| formula | symmetry | method | result |
|---|---|---|---|
| Cl5OPS2 | P1, triclinic | r²SCAN+D4 | D_calc 1.93 g/cc; energy above the convex hull of competing phases 18 meV/atom |
| Cu4S4Ti | Cm, monoclinic | DFT (PBE) | D_calc 4.14 g/cc; energy above the convex hull of competing phases 24 meV/atom; cohesive energy 4.11 eV per atom |
| B2Ba2CaO6 | C2/m, monoclinic | r²SCAN+rVV10 | D_calc 4.79 g/cc |
| Th3P4-type N4Ti3 | - | DFT (r2SCAN) | D_calc 5.18 g/cc; cohesive energy 6.22 eV per atom |
| CrKSe2 | R-3m, rhombohedral | r²SCAN+rVV10 | D_calc 4.47 g/cc; energy above the convex hull of competing phases -63 meV/atom; cohesive energy 3.65 eV per atom |
| Ag3Mn2O8 | C2/m | DFT (r2SCAN) | D_calc 5.59 g/cc; energy above the convex hull of competing phases 83 meV/atom; cohesive energy 3.82 eV per atom; density of states at the Fermi level 0.28 per eV per atom |
| Na3NpO4 | Fmmm, orthorhombic | DFT (PBE) | D_calc 5.62 g/cc; energy above the convex hull of competing phases -38 meV/atom; cohesive energy 4.88 eV per atom; density of states at the Fermi level 0.17 per eV per atom |
| Be4CCo | Cmcm, orthorhombic | DFT (r2SCAN) | D_calc 3.88 g/cc; energy above the convex hull of competing phases 41 meV/atom; cohesive energy 4.80 eV per atom; density of states at the Fermi level 0.09 per eV per atom |